Computed values

* NiCl₂ + HCOOH → Ni(HCOO)Cl + HCl TS (protolysis, gas phase), triplet channel: ωB97X-D3(BJ) absolute frequency of the imaginary mode 435 cm-1, total Hirshfeld charge of the reactant 1 fragment 0.05 e, net spin population (α − β) on the first reactant moiety 1.91
* transition state of the gas-phase ligand exchange CoCp2 + AlCl3 → CoCpCl + AlCpCl2, doublet path, step 1 of 2: ωB97X-D3(BJ) (remark: spin-contaminated) absolute frequency of the imaginary mode 124 cm-1, total Hirshfeld charge of the reactant 1 fragment 0.34 e, net spin population (α − β) on the first reactant moiety 0.99
* activated complex through which Si₂H₆ oxidatively adds to RuCl₂(CO)₂ in the gas phase to yield Ru(SiH₃)₂Cl₂(CO)₂, triplet channel: ωB97X-D3(BJ) absolute frequency of the imaginary mode 120 cm-1, total Hirshfeld charge of the reactant 1 fragment -0.08 e, net spin population (α − β) on the first reactant moiety 1.68
* the transition state of the gas-phase ligand exchange MoO2Br2 + AlH3 → MoH(O)2Br + AlH2Br, singlet path: ωB97X-D3(BJ) absolute frequency of the imaginary mode 155 cm-1, additional inter-reactant Mo–Al bond distance 2.86 Å, Mo-Al MBO (additional reactant–reactant bond) 0.15, additional inter-reactant O–Al bond distance 1.80 Å, O-Al MBO (additional reactant–reactant bond) 0.81, total Hirshfeld charge of the reactant 1 fragment -0.16 e
* transition state of the gas-phase reaction Ru(C2H5)Cp(CO)2 + cyclo[OSiH2OSiH2OSiH2] → Ru(OSiH2OSiH2OSiH2CH2CH3)Cp(CO)2, singlet path; second reactant: a molecular model of a siloxane ring of three Si; surface modeled: silica: ωB97X-D3(BJ) absolute frequency of the imaginary mode 166 cm-1, total Hirshfeld charge of the reactant 1 fragment 0.52 e
* the transition state of the gas-phase reaction C6H5NH2 + SiCl(OSiH3)3 → HCl + Si(OSiH3)3(NHC6H5), singlet path, step 1 of 2; second reactant: a molecular model of a chloride; surface modeled: silica: ωB97X-D3(BJ) absolute frequency of the imaginary mode 41 cm-1, total Hirshfeld charge of the reactant 1 fragment 0.37 e
* activated complex in the gas-phase conversion of MoCl₅ and Si(OH)(CH₃)(OSiH₃)₂ into Mo(OSi(CH₃)(OSiH₃)₂)Cl₄ and HCl, doublet path; second reactant: a molecular model of a silanol beside a methyl; surface modeled: a low-k organosilicate: ωB97X-D3(BJ) absolute frequency of the imaginary mode 985 cm-1, total Hirshfeld charge of the reactant 1 fragment 0.05 e, net spin population (α − β) on the first reactant moiety 0.99
* transition state of the gas-phase silylation Ir(acac)(CO)2 + SiH4 → Ir(SiH3)(CO)2 + Hacac, singlet path, step 1 of 2; Hacac: acetylacetone (enol), acac: acetylacetonate: ωB97X-D3(BJ) absolute frequency of the imaginary mode 189 cm-1, additional inter-reactant Ir–H bond distance 1.88 Å, Ir-H MBO (additional reactant–reactant bond) 0.24, total Hirshfeld charge of the reactant 1 fragment 0.03 e
* transition state of the gas-phase reaction Mo(CO)5 + Si(OH)(OSiH3)3 → MoH(OSi(OSiH3)3)(CO)5, singlet path; second reactant: a molecular model of a lone silanol; surface modeled: silica: ωB97X-D3(BJ) absolute frequency of the imaginary mode 1196 cm-1, additional inter-reactant C–H bond distance 1.67 Å, C-H MBO (additional reactant–reactant bond) 0.21, total Hirshfeld charge of the reactant 1 fragment 0.31 e
* gas-phase abstraction TS for RhCl(CO)₂ + H → Rh(CO)₂ + HCl, doublet-state reaction: ωB97X-D3(BJ) absolute frequency of the imaginary mode 250 cm-1, total Hirshfeld charge of the reactant 1 fragment -0.12 e, net spin population (α − β) on the first reactant moiety 1.00
* the transition state of the gas-phase abstraction MoF5 + CH3 → MoF4 + CH3F, triplet path: ωB97X-D3(BJ) absolute frequency of the imaginary mode 771 cm-1, additional inter-reactant Mo–C bond distance 3.57 Å, Mo-C MBO (additional reactant–reactant bond) 0.27, total Hirshfeld charge of the reactant 1 fragment -0.17 e, net spin population (α − β) on the first reactant moiety 1.37
* transition state of the gas-phase oxidative addition CoCp(CO) + H2 → CoH2Cp(CO), step 2 of 2 on the singlet surface: ωB97X-D3(BJ) absolute frequency of the imaginary mode 638 cm-1, total Hirshfeld charge of the reactant 1 fragment 0.03 e
* activated complex in the gas-phase conversion of WF₆ and Si(OH)(CH₃)(OSiH₃)₂ into W(OSi(CH₃)(OSiH₃)₂)F₅ and HF, singlet path; second reactant: a molecular model of a silanol beside a methyl; surface modeled: a low-k organosilicate: ωB97X-D3(BJ) absolute frequency of the imaginary mode 358 cm-1, total Hirshfeld charge of the reactant 1 fragment -0.01 e
* TS for the gas-phase reaction of WF₆ with cyclo[OSiH₂OSiH₂] to give W(OSiH₂OSiH₂F)F₅, singlet path; second reactant: a molecular model of a siloxane ring of two Si; surface modeled: silica: ωB97X-D3(BJ) absolute frequency of the imaginary mode 147 cm-1, total Hirshfeld charge of the reactant 1 fragment -0.03 e
* activated complex through which CH₃OH oxidatively adds to W(CO)₅ in the gas phase to yield WH(CH₃O)(CO)₅, on the singlet potential energy surface: ωB97X-D3(BJ) absolute frequency of the imaginary mode 1188 cm-1, additional inter-reactant C–H bond distance 1.80 Å, C-H MBO (additional reactant–reactant bond) 0.16, total Hirshfeld charge of the reactant 1 fragment 0.16 e
* transition state of the gas-phase abstraction Ru(C2H5)Cp(CO)2 + NH2 → Ru(C2H4)Cp(CO)2 + NH3, doublet-state reaction: ωB97X-D3(BJ) absolute frequency of the imaginary mode 1622 cm-1, total Hirshfeld charge of the reactant 1 fragment 0.09 e, net spin population (α − β) on the first reactant moiety 0.44
* saddle point for the gas-phase SiHCl₃ + AlI₃ → SiHCl₂I + AlClI₂ ligand-exchange reaction, on the singlet potential energy surface: ωB97X-D3(BJ) absolute frequency of the imaginary mode 113 cm-1, total Hirshfeld charge of the reactant 1 fragment 0.03 e
* TS(MoF₅ + SiH₄ → Mo(SiH₃)F₄ + HF, gas-phase silylation), doublet-state reaction: ωB97X-D3(BJ) absolute frequency of the imaginary mode 1007 cm-1, additional inter-reactant Mo–H bond distance 1.94 Å, Mo-H MBO (additional reactant–reactant bond) 0.21, total Hirshfeld charge of the reactant 1 fragment -0.17 e, net spin population (α − β) on the first reactant moiety 1.03
* transition state of the gas-phase silylation CoCp2 + SiH4 → Co(SiH3)Cp + CpH, quartet path: ωB97X-D3(BJ) absolute frequency of the imaginary mode 1328 cm-1, additional inter-reactant Co–H bond distance 1.87 Å, Co-H MBO (additional reactant–reactant bond) 0.20, total Hirshfeld charge of the reactant 1 fragment 0.09 e, net spin population (α − β) on the first reactant moiety 2.92
* TS(Rh(CH₂CHCH₂)(CO)₂ + Si₂H₆ → Rh(SiH₃)(CO)₂ + SiH₃CH₂CHCH₂, gas-phase silylation), step 2 of 2 on the singlet surface: ωB97X-D3(BJ) absolute frequency of the imaginary mode 186 cm-1, additional inter-reactant Rh–Si bond distance 2.47 Å, Rh-Si MBO (additional reactant–reactant bond) 0.58, additional inter-reactant C–Si bond distance 2.78 Å, C-Si MBO (additional reactant–reactant bond) 0.13, total Hirshfeld charge of the reactant 1 fragment 0.16 e
* transition state of the gas-phase abstraction Cu(iPr-amd) + OH → Cu(CH3CH(CH2)NC(CH3)NCH(CH3)CH3) + H2O, doublet path; iPr-amd: N,N'-diisopropylacetamidinate: ωB97X-D3(BJ) absolute frequency of the imaginary mode 2226 cm-1, additional inter-reactant Cu–O bond distance 1.92 Å, Cu-O MBO (additional reactant–reactant bond) 0.56, total Hirshfeld charge of the reactant 1 fragment 0.20 e, net spin population (α − β) on the first reactant moiety 0.93
* the transition state of the gas-phase oxidative addition IrCl3 + HCl → IrHCl4, triplet path: ωB97X-D3(BJ) absolute frequency of the imaginary mode 750 cm-1, total Hirshfeld charge of the reactant 1 fragment 0.00 e, net spin population (α − β) on the first reactant moiety 2.01
* SiH₂Cl₂ + (CH₃)₃CNH₂ → SiH₂ClNHC(CH₃)₃ + HCl TS (protolysis, gas phase), on the singlet potential energy surface: ωB97X-D3(BJ) absolute frequency of the imaginary mode 190 cm-1, total Hirshfeld charge of the reactant 1 fragment -0.27 e
* transition state of the gas-phase oxidative addition MoHCp(CO)2 + NH3 → MoH2(NH2)Cp(CO)2, on the singlet potential energy surface: ωB97X-D3(BJ) absolute frequency of the imaginary mode 1086 cm-1, total Hirshfeld charge of the reactant 1 fragment 0.14 e
* HfI₄ + CH₃OH → Hf(CH₃O)I₃ + HI TS (protolysis, gas phase), on the singlet potential energy surface: ωB97X-D3(BJ) absolute frequency of the imaginary mode 544 cm-1, total Hirshfeld charge of the reactant 1 fragment 0.00 e
* the transition state of the gas-phase reaction Hf(CH3O)(MeCp)2(CH3) + SiH3NHSiH3 → Hf(N(SiH3)2)(MeCp)2(CH3) + CH3OH, singlet path; second reactant: a molecular model of an imide bridge; surface modeled: silicon nitride: ωB97X-D3(BJ) absolute frequency of the imaginary mode 836 cm-1, total Hirshfeld charge of the reactant 1 fragment 0.13 e
* activated complex in the gas-phase conversion of WCl₅ and Si(OCH₃)(OSiH₃)₃ into W(OSi(OSiH₃)₃)Cl₄ and CH₃Cl, doublet path, step 1 of 2; second reactant: a molecular model of a methoxy group; surface modeled: silica: ωB97X-D3(BJ) absolute frequency of the imaginary mode 777 cm-1, additional inter-reactant W–C bond distance 3.56 Å, W-C MBO (additional reactant–reactant bond) 0.20, total Hirshfeld charge of the reactant 1 fragment 0.00 e, net spin population (α − β) on the first reactant moiety 0.41
* transition state of the gas-phase silylation Ru(MeCp)2 + SiH4 → Ru(MeCp)(SiH3) + MeCpH, singlet path, step 2 of 2; MeCpH: 1-methylcyclopentadiene: ωB97X-D3(BJ) absolute frequency of the imaginary mode 770 cm-1, additional inter-reactant Ru–H bond distance 1.65 Å, Ru-H MBO (additional reactant–reactant bond) 0.50, total Hirshfeld charge of the reactant 1 fragment 0.21 e
* the transition state of the gas-phase oxidative addition CuCp + Si2H6 → Cu(SiH3)2Cp, singlet path: ωB97X-D3(BJ) absolute frequency of the imaginary mode 251 cm-1, additional inter-reactant Cu–H bond distance 1.94 Å, Cu-H MBO (additional reactant–reactant bond) 0.19, total Hirshfeld charge of the reactant 1 fragment 0.03 e
* saddle point for the gas-phase TiCl₄ + SiH(CH₃)₃ → TiHCl₃ + SiCl(CH₃)₃ ligand-exchange reaction, on the singlet potential energy surface: ωB97X-D3(BJ) absolute frequency of the imaginary mode 173 cm-1, additional inter-reactant Ti–Si bond distance 3.18 Å, Ti-Si MBO (additional reactant–reactant bond) 0.18, total Hirshfeld charge of the reactant 1 fragment -0.09 e
* transition state of the gas-phase reaction Ru(EtCp)(dmpd) + Si(OH)(NH2)3 → Ru(OSi(NH2)3)(EtCp) + Hdmpd, singlet path; second reactant: a molecular model of a silanol on nitride; surface modeled: silicon nitride; Hdmpd: 2,4-dimethyl-1,3-pentadiene, dmpd: 2,4-dimethylpentadienyl: ωB97X-D3(BJ) absolute frequency of the imaginary mode 1399 cm-1, total Hirshfeld charge of the reactant 1 fragment 0.13 e
* TS(MoCl₅ + SiH₂Cl₂ → Mo(SiHCl₂)Cl₄ + HCl, gas-phase silylation), doublet-state reaction: ωB97X-V absolute frequency of the imaginary mode 651 cm-1, additional inter-reactant Mo–H bond distance 1.91 Å, Mo-H MBO (additional reactant–reactant bond) 0.22, total Hirshfeld charge of the reactant 1 fragment -0.11 e, net spin population (α − β) on the first reactant moiety 1.05